{"formula": "Ti2Ag", "sg": "I4/mmm", "case": "Cd substituting for Ti, 10% Cd", "xc": "r2SCAN", "density of electronic states g(E) within roughly 0.4 eV on either side of the Fermi level [states/eV per atom]": 0.706}
{"formula": "Ag₂In₂GaSn₃", "sg": "#21", "xc": "HSE06", "remark": "doubtful: it relaxed to a cell whose proportions differ from the given one's by over 8%", "formation enthalpy [eV atom⁻¹]": 0.1}